Simulation summary

1. M-phase (P21/c) HfO2 (-101) film with 8 layers of metal ions and vacuum on both sides, 3 HCl adsorbed on each surface per 35 Å² cell: one-shot HSE06 on r2SCAN+rVV10 orbitals and geometries (remark: not checked against measurements) surface energy (mean of both faces, relative to the crystal and free HCl at 0 K) -0.12 J/m², energy relative to the bulk monoclinic (P21/c) phase and free HCl at 0 K -33.9 meV per cation, energy change from the bare film (per HCl taken up, negative if favorable) -1.153 eV
2. a free-standing (211) film of 5 cation layers cut from antipolar orthorhombic (Pbca) ZrO2, indexed on a 10.1 × 5.3 × 5.1 Å cell, at +1.5% biaxial strain, bare: r2SCAN+rVV10 (remark: not checked against measurements) surface energy (mean of both faces, relative to the equally strained crystal) 1.54 J/m², energy relative to the bulk monoclinic (P21/c) phase without strain 490.4 meV per cation, energy of the equally strained crystal that it was cut from relative to the bulk monoclinic (P21/c) phase without strain 39.2 meV per cation, magnitude of the difference between its faces' vacuum levels 0.00 eV
3. a free-standing (101) film of 3 cation layers cut from rutile (P42/mnm) TiO2, bare: r2SCAN on r2SCAN+rVV10 geometries (remark: not checked against measurements) surface energy (mean of both faces) 1.38 J/m², magnitude of the difference between its faces' vacuum levels 0.00 eV
4. a free-standing (100) film of 6 cation layers cut from polar orthorhombic (Pca21) Hf0.5Zr0.5O2, polar axis c, Hf and Zr in alternate planes, with 2 HCl taken up on each face per 26 Å² cell: one-shot HSE06 on r2SCAN+rVV10 orbitals and geometries (remark: not checked against measurements) surface energy (mean of both faces, relative to the crystal and free HCl at 0 K) 0.04 J/m², energy relative to the bulk monoclinic (P21/c) phase and free HCl at 0 K 76.5 meV per cation, energy of the crystal that it was cut from relative to the bulk monoclinic (P21/c) phase 66.1 meV per cation, energy change from the bare film (per HCl taken up, negative if favorable) -1.124 eV
5. (010)-oriented freestanding β-Ga2O3 (C2/m) film 10 cation layers thick, Miller indices referred to a 12.2 × 3.0 × 5.8 Å cell, 2 H2O adsorbed per 69 Å² surface cell on each side: r2SCAN+rVV10 (remark: this method missed its lab check) surface energy (mean of both faces, relative to the crystal and free H2O at 0 K) 0.91 J/m², energy change from the bare film (per H2O taken up, negative if favorable) -1.884 eV
6. platinum silicide PtSi (space group Pnma), (201) slab, outer planes as cut: Si/Pt/PtSi/PtSi at depths of 0.0/0.3/0.6/1.7 Å, axes: 5.7 × 3.6 × 6.0 Å: RPBE//rev-vdW-DF2 (remark: not checked against measurements) surface energy 1.38 J/m²